First-principles data

## Ga₂MgTe₄ [Ama2]
HSE06 results
calculated band-gap energy: 0.98 eV

## MnAg3Zn4 [P4/mmm]
TPSS results
calculated band-gap energy: 0.00 eV

## Y2Pt3PdAl2 [P3m1], -1.5% uniaxial strain along [0001], other dimensions held
HSE06 results
calculated band-gap energy: 0.00 eV

## CdZnTe2 [Pna21], -1.2% uniaxial strain along [001]
HSE06 results
calculated band-gap energy: 1.91 eV